{"formula": "Rb2MnPdCl6", "sg": "P4/mmm, tetragonal", "case": "transition: Néel", "xc": "PBE force theorem, Monte Carlo", "Néel temperature from the magnetic force theorem [K]": 429}
{"formula": "CsHgCoF6", "sg": "I-4m2, tetragonal", "case": "transition: Néel", "xc": "PBE force theorem, Monte Carlo", "Néel temperature from the magnetic force theorem [K]": 99}
{"formula": "Fe2OBr", "sg": "P4/mmm, tetragonal", "case": "transition: Néel", "xc": "PBE force theorem, Monte Carlo", "Néel temperature from the magnetic force theorem [K]": 543}